compound, case, theory, remark, result
F-terminated Si(100)-(2×1) (one F per dimer atom), "one impact of a neutral 25 eV Ar atom, incident along the normal, aimed at a point 0.1 Å from the middle of the widest gap between the top atoms, on a line that passes 1.89 Å from Si 1.2 Å below the top and 0.15 Å from Si 2.5 Å below the top, slab at 0 K, at the moment of the greatest force on the projectile", r²SCAN molecular dynamics, "one trajectory, not a mean", projectile force F_proj 25.8 eV/Å; distance between the projectile and the nearest Si atom 1.61 angstrom; kinetic energy (KE) of the impinging particle 5.56 eV
Cl-terminated Si0.5Ge0.5(100)-(2×1) (one Cl per dimer atom), "one impact of a neutral 50 eV Ar atom, incident along the normal, aimed at a point 0.1 Å from the middle of the widest gap between the top atoms, on a line that passes 1.85 Å from Ge 1.2 Å below the top and 0.23 Å from Ge 2.5 Å below the top, slab at 0 K, at the moment of the greatest force on the projectile", r²SCAN molecular dynamics, "one trajectory, not a mean", projectile force F_proj 105.3 eV/Å; distance between the projectile and the nearest Ge atom 1.35 angstrom; kinetic energy (KE) of the impinging particle 6.62 eV
bare W(100), "one impact of a neutral 15 eV He atom, incident along the normal, on a line that passes 0.42 Å from W at the top and 1.76 Å from W 1.5 Å below the top, slab at 0 K, at the moment of the greatest force on the projectile", r²SCAN molecular dynamics, "one trajectory, not a mean", projectile force F_proj 60.8 eV/Å; distance between the projectile and the nearest W atom 1.12 angstrom; depth of the impinging particle referenced to the topmost atom of the host (positive downwards) -1.01 angstrom; kinetic energy (KE) of the impinging particle 1.80 eV
restructured a-Si3N4 with NH2 and NH, "one impact of a neutral 15 eV Ar atom, incident along the normal, on a line that passes 1.12 Å from N 4.2 Å below the top and 0.41 Å from Si 5.2 Å below the top, slab at 0 K, at the moment of the greatest force on the projectile", r²SCAN molecular dynamics, "one trajectory, not a mean; a learned potential made the glass", projectile force F_proj 11.8 eV/Å; distance between the projectile and the nearest N atom 1.99 angstrom; depth of the impinging particle referenced to the topmost atom of the host (positive downwards) 2.92 angstrom
bare Pt(111), "one impact of a neutral 6.8 eV Xe atom, incident at 30° from the normal, on a line that passes 1.38 Å from Pt at the top and 1.69 Å from Pt at the top, slab at 0 K, at the moment of the greatest force on the projectile", r²SCAN molecular dynamics, "one trajectory, not a mean", projectile force F_proj 11.3 eV/Å; distance between the projectile and the nearest Pt atom 2.22 angstrom; depth of the impinging particle referenced to the topmost atom of the host (positive downwards) -1.66 angstrom; kinetic energy (KE) of the impinging particle 1.98 eV
amorphous SiO2 surface with a free OH density of 1.4 nm⁻², "one impact of a neutral 50 eV Ar atom, incident at 30° from the normal, on a line that passes 1.84 Å from O 1.0 Å below the top and 1.53 Å from O 2.8 Å below the top, slab at 0 K, at the moment of the greatest force on the projectile", r²SCAN molecular dynamics, "one trajectory, not a mean; a learned potential made the glass", projectile force F_proj 25.8 eV/Å; distance between the projectile and the nearest O atom 1.63 angstrom; kinetic energy (KE) of the impinging particle 13.27 eV
bare Ge(100)-p(2×2) surface with asymmetric dimers, "one impact of a neutral 25 eV Ar atom, incident along the normal, on a line that passes 0.78 Å from Ge 3.0 Å below the top and 1.28 Å from Ge 4.4 Å below the top, slab at 0 K, at the moment of the greatest force on the projectile", r²SCAN molecular dynamics, "one trajectory, not a mean", projectile force F_proj 30.0 eV/Å; distance between the projectile and the nearest Ge atom 1.67 angstrom; depth of the impinging particle referenced to the topmost atom of the host (positive downwards) 1.70 angstrom; kinetic energy (KE) of the impinging particle 8.89 eV
clean Cu(111), "one impact of a neutral 15 eV Ar atom, incident along the normal, on a line that passes 0.71 Å from Cu at the top and 1.90 Å from Cu at the top, slab at 0 K, at the moment of the greatest force on the projectile", r²SCAN molecular dynamics, "one trajectory, not a mean", projectile force F_proj 31.7 eV/Å; distance between the projectile and the nearest Cu atom 1.56 angstrom; depth of the impinging particle referenced to the topmost atom of the host (positive downwards) -1.25 angstrom; kinetic energy (KE) of the impinging particle 4.09 eV
bare m-HfO2(-111) surface, "one impact of a neutral 35 eV Ar atom, incident along the normal, aimed at a point 0.1 Å from the highest Hf atom, on a line that passes 1.69 Å from O at the top and 0.10 Å from Hf 0.9 Å below the top, slab at 0 K, at the moment of the greatest force on the projectile", r²SCAN molecular dynamics, "one trajectory, not a mean", projectile force F_proj 102.6 eV/Å; distance between the projectile and the nearest Hf atom 1.48 angstrom; depth of the impinging particle referenced to the topmost atom of the host (positive downwards) -0.52 angstrom; kinetic energy (KE) of the impinging particle 2.29 eV
free sheet of graphene, "one impact of a neutral 25 eV Ar atom, incident along the normal, on a line that passes 1.10 Å from C at the top and 1.11 Å from C at the top, slab at 0 K, at the moment of the greatest force on the projectile", r²SCAN molecular dynamics, "one trajectory, not a mean", projectile force F_proj 25.6 eV/Å; distance between the projectile and the nearest C atom 1.83 angstrom; depth of the impinging particle referenced to the topmost atom of the host (positive downwards) -1.17 angstrom; kinetic energy (KE) of the impinging particle 7.58 eV